Calculated properties

- C14 Laves phase ZrRe<sub>2</sub>: r²SCAN states at the Fermi level 0.76 per eV per atom
- C12H24Br2CaN6O7 (C2): r²SCAN+rVV10 volume 9.9 Å³/atom
- CaMg8Ga4 (I4/mmm): r²SCAN resistivity times mean free path along worst axis 17.7 ×10⁻¹⁶ Ω m²
- CsReO<sub>2</sub>Cl<sub>4</sub> (#14): r²SCAN bulk modulus 9 GPa
- TlBi2O4Cl (P4/mmm): r²SCAN electrons per atom (filled shells, Bi 6p) 1.4, band centre from the valence band top (filled shells, Bi 6p) -3.31 eV, electrons per atom (filled shells, Cl 3p) 5.6, band centre from the valence band top (filled shells, Cl 3p) -1.99 eV, electrons per atom (filled shells, O 2p) 4.9, band centre from the valence band top (filled shells, O 2p) -2.45 eV
- SrBe<sub>2</sub>H<sub>6</sub> (strontium beryllium hydride) (#12): HSE computed band gap 4.17 eV
- Ca-Y-Ir compound CaY<sub>2</sub>Ir<sub>2</sub> (#127): r²SCAN states at the Fermi level 0.50 per eV per atom
- Zr2SiP3 (P-4m2): r²SCAN electrons per atom (filled shells, Zr 4d) 3.1, band centre from the Fermi level (filled shells, Zr 4d) -2.95 eV, electrons per atom (filled shells, Si 3p) 2.7, electrons per atom (filled shells, P 3p) 3.6, band centre from the Fermi level (filled shells, P 3p) -3.22 eV
- Ca-Mg-Bi compound CaMgBi<sub>2</sub> (#139): r²SCAN+rVV10 reflectance (450 nm) 49 %, reflectance (550 nm) 39 %, reflectance (633 nm) 29 %, reflectance (650 nm) 28 %
- Hf-Nb-Al compound Hf<sub>4</sub>NbAl<sub>3</sub> (#123): r²SCAN resistivity times mean free path along worst axis 45.9 ×10⁻¹⁶ Ω m²
- Ca-Ag-Sn compound CaAgSn<sub>2</sub> (#63): r²SCAN field gradient Vzz (Sn) -10.9 ×10²¹ V/m², field gradient's asymmetry (Sn) 0.95
- Y3SbAs2 (P-3m1): r²SCAN+rVV10 volume 26.0 Å³/atom
- Ba2SnAsP (P21/m): r²SCAN+rVV10 bulk modulus 35 GPa
- Ag-Zn-Al compound Ag<sub>2</sub>Zn<sub>2</sub>Al (#15): r²SCAN shear modulus 42.9 GPa, Young's modulus 113 GPa, Poisson ratio 0.32, density 7.97 g/cm³, hydrostatic bulk modulus 103 GPa, universal anisotropy index 0.16
- BeAsBr (#63): r²SCAN+rVV10 hole mass (along a) 0.28 m_e, hole mass (along b) 1.8 m_e, hole mass (along c) 1.9 m_e
- AuBi2Se (R-3m): r²SCAN+rVV10 formation energy -0.10 eV/atom